At the r²SCAN+rVV10 level, hydroxylated bixbyite In$_2$O$_3$(111) (3.4 bridging OH per nm²) with adsorbed WF$_6$ (coverage 0.56 per nm², intact) (remark: at best metastable, as a reacted form is lower in r2SCAN+rVV10; a bond of the surface opens) shows a Bader charge on the adsorbate (net, positive for electron loss) of -0.52 e and a change in vacuum level on adsorption of 0.93 eV.

According to rev-vdW-DF2, SiH$_3$SiH$_2$(ads) on CoSi$_2$(111) (Si-term., 3.6 CO/nm² preadsorbed) (1.12 nm² cell) has a Bader charge on the adsorbate (net) of 0.08 e, an adsorbate-induced work function change of -0.14 eV and an ω$_{max}$ of the adsorbate (harmonic) of 2164 cm-1.

According to r²SCAN+rVV10, CH$_3$F adsorbed on the clean Rh(111) surface (coverage 1.01 per nm², intact) has a Bader charge on the adsorbate (net, positive for electron loss) of -0.02 e and a work function shift upon adsorption of -0.61 eV.

At the r²SCAN+rVV10 level, SO$_2$ adsorbed on Cl-terminated Si(100)-(2×1) with one Cl per dimer atom (coverage 0.85 per nm², intact) (remark: at best metastable, as a reacted form is lower in r2SCAN+rVV10) shows a Bader charge on the adsorbate (net, positive for electron loss) of -0.01 e and a change in vacuum level on adsorption of 0.00 eV.